Within DFT (PBE), rhombohedral BaTiO₃ in R3m, no. 160 ((101̄0) in-plane biaxial strain of -1.6%) is found to have an electron effective mass m* of 0.83 m0. When unstrained BaTiO3 (phase not stated) is measured, the electron mass is 10 m_e (smallest effective mass, slightly oxygen-deficient).

FeSi-type MnSi (+2% strain applied along the [110] axis) was studied in PET-OMat-S (machine-learned potential), where its elastic strain energy equals 4.126 meV per atom and its stress along the uniaxial loading direction (positive for tension) equals 5.645 GPa.